Simulation summary

When HfO(SO4) (space group Pnma, no. 62) is calculated with r²SCAN, the nearest neighbours (S–O) is 1.46 Å and the nearest neighbours (Hf–O) is 1.91 Å.